Calculated properties

| compound | symmetry | method | calculated max. energy gap near EF [eV] | calculated energy separation between the highest filled and lowest empty states [eV] |
|---|---|---|---|---|
| YSi2NbO8 | I-4 | HSE06@PBE | 4.802 | 4.802 |